Q: What does harmonic transition-state theory on r2SCAN+rVV10//rev-vdW-DF2 give for the reaction dmbd* → CH3C(CH)C(CH2)CH3* + H* on Ru(10-11) (dmbd: 2,3-dimethylbutadiene) (remark: the same calculation in rev-vdW-DF2 missed its lab check on barriers)?
A: The log10 k_fwd (s⁻¹) at 200 °C is 12.2, the log10 k_fwd (s⁻¹) at 300 °C is 12.4, the log10 k_fwd (s⁻¹) at 400 °C is 12.5, the log10 kb (s⁻¹ per site, unit coverages) at 300 °C is 5.9 and the log10 of the fraction of gas-phase collisions with the surface that lead to reaction at 300 °C is 0.0.

Q: What does harmonic transition-state theory on rev-vdW-DF2 give for BHCl2(a) → BHCl(a) + Cl(a) on the Mo(111) facet (remark: this method missed its lab check on barriers; a reactant or product has no intact minimum; further bonds break past the saddle)?
A: The log10 k_fwd (s⁻¹) at 200 °C is 11.9, the log10 k_fwd (s⁻¹) at 300 °C is 12.1, the log10 k_fwd (s⁻¹) at 400 °C is 12.3 and the log10 of the fraction of gas-phase collisions with the surface that lead to reaction at 300 °C is 0.0.

Task: estimate the harmonic transition-state theory on rev-vdW-DF2 result for cyclo[C(CH2)CHCHCHCH](ads) + O(ads) → cyclo[C(CH)CHCHCHCH](ads) + OH(ads) on Rh(111) (remark: this method missed its lab check on barriers).
Answer: log10 of the forward rate coefficient in s⁻¹ per surface site at 200 °C, for unit coverages of the reactants -3.0, log10 of the forward rate coefficient in s⁻¹ per surface site at 300 °C, for unit coverages of the reactants -0.2, log10 of the forward rate coefficient in s⁻¹ per surface site at 400 °C, for unit coverages of the reactants 1.8 and log10 kb (s⁻¹ per site, unit coverages) at 300 °C 5.8

Task: estimate the harmonic transition-state theory on r2SCAN+rVV10//rev-vdW-DF2 result for C2H4(a) → CH2CH(a) + H(a) on the Ir(111) facet (remark: the same calculation in rev-vdW-DF2 missed its lab check on barriers).
Answer: log10 k_fwd (s⁻¹) at 200 °C 11.7, log10 k_fwd (s⁻¹) at 300 °C 11.8, log10 k_fwd (s⁻¹) at 400 °C 12.0, log10 kb (s⁻¹ per site, unit coverages) at 300 °C 8.8 and log10 of the fraction of gas-phase collisions with the surface that lead to reaction at 300 °C 0.0